Calculated properties

Q: What does r2SCAN + Boltzmann transport give for D019 Al3Y(0001) under a thin melt-quenched SiO2 layer (39 atoms/nm² layer, averaged over 2 samples, 137 Å² surface cell) (remark: this method missed its lab check on pure metals; a learned potential made the layer)?
A: The 1 - p (0 for a specular surface) is 0.743 and the slope of film resistivity versus inverse thickness per surface, thick-film limit is 44.55 μΩ cm nm.

Task: estimate the r2SCAN+rVV10//rev-vdW-DF2 result for dissociation of adsorbed SiFCH₃ into SiCH₃* and F* on Si-terminated t-WSi₂(112) (tetragonal) (remark: not checked against measurements).
Answer: energy of reaction with all species adsorbed separately -0.34 eV

Q: What does r2SCAN+rVV10 give for Ti(OMe)4 adsorbed on a free monolayer of MoS2 (adsorbed as the whole molecule, 0.72 per square nanometre)?
A: The minimum non-bonding separation of adsorbate Ti from surface S is 3.39 Å and the largest change in d(Ti–O) from the free to the adsorbed molecule is 0.018 Å.

Task: estimate the r²SCAN result for an N dangling bond (backed by two Si) near the interface of Si3N4 on the polar faces of Al0.25Ga0.75N (1.8 Å into the amorphous Si3N4 from interface 2, the N face, (000-1), of Al0.25Ga0.75N against Si3N4, total charge 0, reaction: among the atoms of N• + H2, a step that breaks N-H and N-H and forms N-Si, N-H and Si-H) (remark: one path at one site in one model; not checked against measurements).
Answer: relative energy of the initial state (zero: separated neutral dangling bond and H₂ gas molecule) -2.02 eV and reaction energy from isolated reactants to isolated products 0.01 eV

Task: estimate the HSE06-D3(BJ) on r2SCAN+rVV10 geometries result for single-layer GaS on top of polar single-layer α-In₂Se₃ (2×2 on √3×√3 cells, rotated by 30°, the polar layer strained to fit, as the polar layer's dipole switches from away from GaS to toward it) (remark: not checked against measurements).
Answer: energy change ΔE 0.63 meV Å⁻² and change in the electrostatic potential jump across the slab (upper minus lower vacuum) 2.635 V

Task: estimate the detailed balance with unit sticking on RPBE//rev-vdW-DF2 result for CH₂CCH₂ adsorbed on the Ir(111) surface (remark: the same calculation in rev-vdW-DF2 missed its lab check on binding energies).
Answer: base-10 logarithm of the desorption rate constant in s⁻¹ at 200 °C 2.0, base-10 logarithm of the desorption rate constant in s⁻¹ at 300 °C 4.7 and base-10 logarithm of the desorption rate constant in s⁻¹ at 400 °C 6.6

Task: estimate the r²SCAN result for (Ga, Lu)-codoped w-AlN with Ga on 12.5% and Lu on 12.5% of cation sites (stress-free, Al₃₆Ga₆Lu₆N₄₈ SQS supercell, one configuration, monodomain) (remark: not checked against measurements).
Answer: elastic stiffness constant C11 342 GPa, elastic stiffness constant C12 135 GPa, elastic stiffness constant C13 116 GPa, elastic stiffness constant C33 313 GPa and elastic stiffness constant C44 102 GPa

Q: What does HSE06 on r2SCAN geometries give for an O atom (bonded to 1 In, 2 Ga and 1 Zn; 2.92 Å from the defect) at an O vacancy (charge 0; the missing O was bonded to 2 In and 2 Ga; nearest metals In at 1.6 Å, Ga at 2.0 Å, Ga at 2.4 Å, In at 2.6 Å and Zn at 2.9 Å) in amorphous InGaZnO₄ (remark: such values missed their lab check; a learned potential made the glass)?
A: The ¹⁷O quadrupolar coupling constant C_Q is -3.66 MHz.

Task: estimate the HISS result for an Ir atom occupying a Hf lattice site (Ir_Hf) in monoclinic HfO₂ (total spin moment of 0 μB in the -5 charge state and 1 μB in the -6 charge state, with a metastable structure in the -5 charge state) (remark: the same atoms are lower as another defect; an unsure charge correction).
Answer: ΔQ (-5/-6) 5.06 amu^½ Å and largest atom displacement on changing charge state, -5/-6 0.41 Å

Task: estimate the r2SCAN+rVV10 result for tetrakis(dimethylamido)hafnium adsorbed on a full inhibitor layer of 2,2,6,6-tetramethyl-3,5-heptanedione (enol) (bound by Hthd + OH* → C11H19O2* + H2O; 1.4 per nm²), less one molecule per cell, on amorphous SiO₂ surface bearing 4.1 OH groups per nm² (simulation cell cross-section 1.45 nm²) (remark: not checked against measurements; one patch of a glass that a learned potential made; the slab has a lower form).
Answer: ΔE_ads for the molecularly adsorbed state (negative = stable) -1.19 eV

Q: What does r2SCAN+rVV10 give for monoclinic P21/c Hf₀.₅Zr₀.₅O₂ with 6.25% anion-site N doping and 3.12% of O sites vacant for charge compensation (fully relaxed, single Hf₁₆Zr₁₆O₅₈N₄ SQS) (remark: not checked against measurements)?
A: The K_VRH is 215 GPa and the arithmetic mean of the Voigt and Reuss shear moduli is 98 GPa.

Task: estimate the r2SCAN+rVV10 result for a cell of 8 TiO₂ units in the α-PbO₂ structure with 1 Ti exchanged for Ca and 2 O for F (relaxed to zero stress, lowest-energy configuration sampled, SG P1) (remark: not checked against measurements; the α-PbO2-type cell's phonons weren't tested).
Answer: smallest lattice constant 4.648 Å, second-longest unit-cell edge 4.975 Å, maximum lattice parameter 5.591 Å, V/f.u. 32.32 Å³ and largest atomic shift from an ideal position 0.34 Å